Q: What does PBEsol give for Al2Ga in No. 164?
A: The cell parameter a is 2.870 Å, the cell parameter along the c axis is 14.09 Å, the density ρ is 4.089 g/cm³ and the average nearest-neighbour interatomic distance is 2.853 Å.

Task: estimate the PBEsol result for FeBi2ScO6 in No. 146 (+1.2% uniaxial strain along [0001]) (remark: doubtful).
Answer: electron effective mass m* 3.40 mₑ

Task: estimate the AM05 result for CdZnSi in No. 69 (on the lattice of CuCdSi).
Answer: density of states N(E) averaged over approximately EF ± 0.2 eV 0.395 states/eV per atom

Q: What does MACE-MPA-0+D3(BJ) (machine-learned potential) give for HfSSe in No. 156 (-1.2% biaxial strain in the (0001) plane)?
A: The strain energy is 3.190 meV per atom and the mean in-plane stress (negative in compression) is -1.918 GPa.

Q: What does PBE give for Nb6SiC2N3 in No. 38 (+1.6% uniaxial strain along [001], other dimensions held)?
A: The density of states N(E) averaged over approximately EF ± 0.4 eV is 0.525 states/eV per atom, the strain energy is 2.752 meV per atom and the stress along the uniaxial loading direction (positive for tension) is 4.532 GPa.

Q: What does GLLB-SC give for a freestanding sheet of GeSb2SeTe3 (+0.5% uniaxial strain along a shortest lattice vector)?
A: The electron effective mass m* is 0.12 mₑ.

Task: estimate the PBE result for Ge3N4 in No. 220.
Answer: ΔHf 0.03 eV/atom
Experiment gives Ge3N4 (phase not stated) a formation enthalpy of -61.9 kJ/mol, or -0.0917 eV/atom (298 K).

Task: estimate the PBE+D3(BJ) result for ReSSe in No. 186.
Answer: volume 17.8 Å³/atom

Q: What does PW91 give for In2TaScAs2 in No. 22 (+2.25% biaxial strain in the (001) plane)?
A: The volume is 20.7 Å³/atom.

Task: estimate the revPBE result for CdCa2Ge in No. 69 (+1% uniaxial strain along [001]).
Answer: density of states N(E) averaged over approximately EF ± 0.2 eV 0.348 states/eV per atom, strain energy 0.548 meV per atom and stress along the uniaxial loading direction (positive for tension) 0.621 GPa

Task: estimate the PBEsol result for ordered Ba0.5Ca0.5ZrO3 in No. 38.
Answer: electron effective mass m* 0.78 mₑ

Task: estimate the LDA+SOC result for ordered SnSSe0.5Te0.5 in No. 156.
Answer: calculated bandgap 0.00 eV

Q: What does rSCAN give for LaYGa2O6 in P4/mmm (at 6 GPa)?
A: The harmonic mean of the directional hole effective masses is 0.904 mₑ.

Q: What does HSEsol give for HfSnZn2O6 in No. 146?
A: The calculated direct gap Eg,dir is 4.168 eV.

Q: What does PBE give for ScHf4N5 in I4/m (-2% uniaxial strain along [110])?
A: The density of states N(E) averaged over approximately EF ± 0.2 eV is 0.267 states/eV per atom, the strain energy is 6.573 meV per atom and the stress along the uniaxial loading direction (positive for tension) is -9.171 GPa.

Task: estimate the r²SCAN result for V2In3As3 in No. 155.
Answer: net magnetization 0.56 μ_B/atom